Computed values

BEEF-vdW gives TiSeTe (P63mc) a calculated bandgap of 0.00 eV. LDA gives As2OSe2 (C2/m, No. 12) a lowest q = 0 optical phonon frequency ν_opt (minus sign if imaginary) of -87.13 cm^-1. r2SCAN+SOC predicts that AgAu4Cu3Sc4 (I4mm, No. 107) has a DOS near E_F (about ±0.4 eV) of 0.330 states/eV per atom and a formation energy referenced to the P4/mmm phases of ScAuAg and ScAuCu of 9.350 meV/atom. r2SCAN predicts that AsB2N (P-4m2, No. 115) (P = 7.5 GPa) has an average volume per atom of 9.3 Å³/atom. r2SCAN+SOC predicts that C2SiTi3 (P6_3/mmc, No. 194) has a ΔE_f of -0.97 eV per atom. In the lab, unstrained ZrAl2 (P63/mmc) shows a band gap of 0 eV (a metal, no gap). SCAN predicts that zirconium dialuminide (P6/mmm, No. 191) (-3% uniaxial strain parallel to [1-100]) has a calculated bandgap of 0.00 eV. PBEsol+DMFT predicts that C2NV3 (Immm, No. 71) (+1.5% equibiaxial strain in (001)) has a highest long-lived on-site d-electron moment in the paramagnetic (PM) phase of 0.211 μB, a largest equal-time local magnetic moment of any d shell of 1.750 μB and a ratio of the quasiparticle effective mass to the band mass of 1.292. r2SCAN+SOC predicts that InNa2S3ScSe (Pm, No. 6) has an average volume per atom of 21.3 Å³/atom. PBEsol predicts that HfOs4Pt (F-43m, No. 216) has an average volume per atom of 15.8 Å³/atom. r2SCAN predicts that Hg3S3TeZn (R3m, No. 160) has an average volume per atom of 26.4 Å³/atom. PBEsol predicts that PtRh2Zn (Cmmm, No. 65) has a ΔE_f of -0.19 eV per atom. HSE06 predicts that B2FePt3 (Fmm2, No. 42) (lattice fixed to that of FeNi3B2) has a DOS near E_F (about ±0.2 eV) of 0.290 states/eV per atom, a spin polarisation near the Fermi level of -13.60 % and a maximum local spin moment of 2.648 μB. r2SCAN+D3(BJ) gives Si4C3Ge (P-43m) (+3% biaxial strain in the (001) plane) (remark: doubtful: the k-mesh, or the interpolation on it, may be too coarse) a DOS near E_F (about ±0.2 eV) of 0.102 states/eV per atom. PET-OMat-S (machine-learned potential) predicts that InLaSi (P6_3/mmc, No. 194) (remark: without LO-TO splitting) has a maximum zone-center phonon frequency (no LO-TO splitting) of 302 cm^-1. r2SCAN+D3(BJ) gives Cd2Cl3Br (Pmm2) a lowest q = 0 optical phonon frequency ν_opt (minus sign if imaginary) of 42.46 cm^-1. r2SCAN gives TaCu2Al3 (P4mm) a ρ_0 × λ (∥ c) of 12.77 10⁻¹⁶ Ω m².